Simulation summary

Formula & Symmetry & Case & Theory & Defect formation energy [eV] \\
\hline
La2RuPt3As4 & P-4m2, No. 115 & neutral vacancy on the As sublattice (V_As) (site 3 of 3), 30 atoms per supercell, pure elements as reference & GGA-PBEsol & 3.46 \\